First-principles data

| Crystal | Symmetry | Theory | States at the Fermi level [per eV per atom] |
|---|---|---|---|
| tetragonal Y₄Co₃In₁₆ | P4/mmm, #123 | r²SCAN | 0.24 |
| tetragonal Co₂RuGa₃ | P4/mmm, #123 | r²SCAN | 0.30 |
| RhIn3 | P42/mnm | r²SCAN | 0.19 |
| tetragonal Hf₃Fe₂Co | P4/mmm, #123 | r²SCAN | 0.44 |
| tetragonal ScTaRh₂ | P4/mmm, #123 | r²SCAN | 0.83 |
| tetragonal Ca₂Sc₂Si₂O | I4/mmm, #139 | r²SCAN | 0.094 |
| orthorhombic Fe₂CoB₂ | Immm, #71 | r²SCAN | 0.68 |
| Y3ScC2Te2 | P3m1 | r²SCAN | 0.12 |
| orthorhombic V₁₂PtGa₃ | Pmmm, #47 | r²SCAN | 1.02 |
| monoclinic Sr₂Pd₆GaSi | C2/m, #12 | r²SCAN | 0.31 |
| rhombohedral SbAs | R3m, #160 | r2SCAN+rVV10 | 0.090 |
| tetragonal Mg₃In₁₃ | P4/mmm, #123 | r²SCAN | 0.38 |